Calculated properties

Calculations on diffusion of the pair of substitutional Mo and a vacancy on Ti sites along the (131) twin boundary in C54 TiSi2 (taking a as the shortest and c as the longest cell axis) with DFT-r2SCAN (remark: not checked against measurements; a path might leave an antisite behind; a lower path may exist) yield a migration barrier (along [10-1]) of 4.65 eV.
With PBEsol on rescaled r2SCAN geometries, we obtain for Cl diffusing interstitially in vanadium aluminium carbide (P6_3/mmc) (remark: not checked against measurements) a migration barrier for diffusion in three dimensions (without zero-point energy) of 4.60 eV and a migration barrier for diffusion in three dimensions (with zero-point energy from r2SCAN) of 4.60 eV.
Calculations on an O atom (of a hydroxyl; neighbours Ga at 1.90 Å (which has 5 O), In at 2.08 Å (5 O); H at 0.966 Å; 0.97 Å from the defect) at interstitial H (charge +1; as a hydroxyl; nearest metals In at 2.5 Å, Ga at 2.5 Å, Ga at 2.7 Å, Ga at 3.1 Å and Ga at 3.1 Å) in In-Ga-O in the amorphous phase (In:Ga at. ratio 1:1) with DFT-r2SCAN (remark: such values missed their lab check; a learned potential made the glass; includes a lasting rearrangement of the glass; the sign means little, as η is near 1) yield a quadrupole coupling C_Q of ¹⁷O of -6.88 MHz and a field-gradient asymmetry η of 0.87.
With r2SCAN+rVV10 on r2SCAN geometries, we obtain for one impact of a neutral 25 eV O atom on rearranged form of bare β-Si3N4(0001) (incident along the normal, on a line that passes 1.78 Å from N 0.8 Å below the top and 0.46 Å from Si 1.9 Å below the top, slab at 0 K) (remark: not checked against measurements; one trajectory, not a mean) a lasting energy change (of the relaxed slab holding the O and whatever left it, at rest, over the untouched slab and the free projectile) of -4.41 eV.
Calculations on the reaction Zr(CH3O)(MeCp)2(CH3)(g) + 11/4 [Al(CH3)2Cl]2(g) → ZrAl3(s) + 2/3 Al(CH3)3(g) + 11/6 AlCl3(g) + 11/3 cyclo[C(CH2)CHCHCHCH](g) + CO(g) + 25/2 H2(g) with rev-vdW-DF2 (remark: this method missed its lab check, putting depositions too far uphill) yield an electronic reaction energy of 16.90 eV, a reaction free energy with each gas at 1 bar (200 °C) of 5.33 eV, a reaction free energy with each gas at 1 bar (300 °C) of 3.44 eV and a reaction free energy with each gas at 1 bar (400 °C) of 1.54 eV.
With LAK on r2SCAN geometries, we obtain for an O atom (neighbours Ga at 1.86 Å (which has 4 O), Zn at 1.99 Å (4 O), Zn at 1.99 Å (2 O), Zn at 2.14 Å (5 O); 3.02 Å from the defect) at an O vacancy holding one H (charge 0; as H on metal; the missing O was bonded to 2 Ga and 1 Zn; nearest metals Ga at 1.7 Å, Zn at 2.0 Å, Ga at 2.9 Å, Zn at 3.0 Å and Zn at 3.3 Å) in amorphous Ga-Zn oxide (Ga:Zn = 1:5) (remark: a learned potential made the glass; it may ionize in a larger cell; this form is never the stable one in HSE06) a net s spin on the atom (in its PAW sphere) of 0.007 electrons and a net p spin on the atom (in its PAW sphere) of 0.036 electrons.
Calculations on a near-interface C dangling bond backed by three Si, SiO2 on the polar faces of 4H-SiC, model 3 (0.7 Å into the 4H-SiC from interface 2, the C face, (000-1), of 4H-SiC against SiO2, total charge +1, reaction: C-H → bare C + H in a nearby bond) with DFT-HSE06 (remark: one path at one site in one model; the bonds that change differ from those named; this method missed its lab check) yield a forward barrier of 3.17 eV.
Calculations on interstitial H next to interstitial O in monoclinic HfO2 (P21/c) (net spin 1 μB at charge -2 and 0 μB at charge -3, in a metastable form at charge -2) with HISS (remark: one charge is never the lowest (negative U); the pair isn't bound at some charges; the host also self-traps holes; such barriers missed their lab check, and real ones can be far lower) yield a Marcus capture barrier (hole capture at charge -3) of 0.27 eV.